formula  space group  expt.  functional  result
Pd15ReSe32  P-1  -  DFT-r2SCAN  density ρ 7.19 g/cm3; energy above the convex hull of competing phases 57 meV atom⁻¹; atomisation energy per atom 3.40 eV per atom; density of states at the Fermi energy 0.18 per eV per atom
Cu2HgSnS4  I-42m  density 5.66 g/cm³ (tetragonal, calculated from X-ray cell)  DFT-r2SCAN  density ρ 5.59 g/cm3; energy above the convex hull of competing phases 6 meV atom⁻¹; atomisation energy per atom 3.30 eV per atom